Computed values

Task: estimate the r2SCAN+rVV10 result for Pt2Si in P-62m (+3.6% uniaxial strain along [0001]).
Answer: density of states within about 0.2 eV of the Fermi level 0.204 states/eV per atom, energy relative to the unstrained cell 7.090 meV/atom and uniaxial stress, positive in tension 4.351 GPa